Simulation summary

Within r²SCAN, InGa2AlO6 (space group No. 15) is found to have a mean atomic volume of 11 Å³/atom.
Within r²SCAN, Ti3CrAl2 (space group Cmmm) is found to have a mean atomic volume of 15 Å³/atom.
Within r²SCAN, Ti2WRh9 (space group No. 160) is found to have a mean atomic volume of 14 Å³/atom.
Within r²SCAN, Ti3NbC2 (space group No. 166) is found to have a mean atomic volume of 13 Å³/atom.